Calculated properties

crystal & space group & functional & modulus of elasticity in shear [GPa] & Young modulus [GPa] \\
\hline
BaCl$_{2}$F$_{7}$ & P1 & r2SCAN & 8 & 23 \\
monoclinic wolframite-type cupric tungstate & - & r2SCAN+U+rVV10 & 61 & 163 \\